Simulation summary

Compound; Symmetry; Theory; Result
Ag2RbBr3; Cmcm, #63; hybrid DFT (HSE06); calculated band gap 3.18 eV
SnNiLa2N; P2_1/m, #11; DFT (r2SCAN); "unscreened plasma energy of free electrons 2.02 eV; least unscreened plasma energy over polarisations 0.88 eV; lowest plasmon 12.64 eV; sunlight absorbed by an opaque piece 56 %; daylight through a 10 nm film 39 %; width of hyperbolic range 0.00 eV"